crystal	space group	system	method	result
ZrCl4	P2/c	at 300 K	r2SCAN+rVV10	median vg of heat-carrying phonons along the κ_max direction 1.3 km/s; median relaxation time of heat-carrying phonons along the highest-κ direction 4.0 ps
BaB2S3O13	Pnma	-	r2SCAN	minimum boron–oxygen bond distance d_min 1.41 angstrom; minimum sulfur–oxygen bond distance d_min 1.43 angstrom; minimum barium–oxygen bond distance d_min 2.70 angstrom
magnesium tetraphosphide	#14	for T = 300 K	r2SCAN	median phonon MFP for thermal transport 49 nm; median vg of heat-carrying phonons 3.4 km/s; median relaxation time τ of the heat carriers 13 ps
α-quartz-type gallium arsenate	-	for T = 300 K	r2SCAN	lattice thermal conductivity along the a axis within a single 100 nm grain 2.3 W/m·K; lattice thermal conductivity along the b axis within a single 100 nm grain 2.3 W/m·K; lattice thermal conductivity along the c axis within a single 100 nm grain 3.9 W/m·K
GeAs4Se8	#216	-	r2SCAN+rVV10	dν/dP of the highest-wavenumber mode 5.6 cm-1/GPa; Grueneisen coefficient of the highest-lying vibrational mode 0.86; lowest mode gamma of vibrations at 50 cm-1 or higher 0.0; elastic bulk modulus 40 GPa
SrMn(PO4)2	P-3	at 300 K	r2SCAN+U	phonon frequency below which 50% of the heat is carried 120 cm⁻¹; phonon frequency below which 90% of the heat is carried 436 cm⁻¹
MgAs2O6	#162	holes in the valence band	r2SCAN+SOC	600 K Seebeck coefficient when doped to 1e+18 carriers per cubic centimeter 879 μV K⁻¹; 600 K Seebeck coefficient when doped to 1e+19 carriers per cubic centimeter 681 μV K⁻¹; 600 K Seebeck coefficient when doped to 1e+20 carriers per cubic centimeter 483 μV K⁻¹; 600 K Seebeck coefficient when doped to 1e+21 carriers per cubic centimeter 286 μV K⁻¹
Lu3Y5O12	#1	-	r2SCAN	largest linear electro-optic coefficient 0.21 pm/V; max. electro-optic FOM (n³r) 1.58 pm/V; highest n³r normalized by the relative permittivity in the field direction 0.12 pm/V